{"formula": "YRh4B4", "sg": "P42/n", "xc": "r2SCAN", "enthalpy of formation [eV atom⁻¹]": -0.7}
{"formula": "Zn₃RuSr", "sg": "#12", "xc": "r2SCAN", "enthalpy of formation [eV atom⁻¹]": -0.2}
{"formula": "Zn₇Pd₂Y₃", "sg": "#166", "xc": "r2SCAN", "enthalpy of formation [eV atom⁻¹]": -0.5}
{"formula": "Au₆HfY", "sg": "#25", "xc": "r2SCAN", "enthalpy of formation [eV atom⁻¹]": -0.6}
{"formula": "InNb₄GeC₂", "sg": "#187", "xc": "r2SCAN", "enthalpy of formation [eV atom⁻¹]": -0.6}
{"formula": "AlMg₃Sr", "sg": "#11", "xc": "r2SCAN", "enthalpy of formation [eV atom⁻¹]": -0.1}
{"formula": "HgC₄N₂H₄Cl₂", "sg": "#74", "xc": "r2SCAN+rVV10", "enthalpy of formation [eV atom⁻¹]": -0.1}
{"formula": "PtLa₂Si₃", "sg": "#69", "xc": "r2SCAN", "enthalpy of formation [eV atom⁻¹]": -1.1}